Simulation summary

| formula | space group | theory | (ρλ)_max (worst transport axis) [×10⁻¹⁶ Ω m²] |
|---|---|---|---|
| Sr2AgAu6Zn | C2/m | r2SCAN | 27.9 |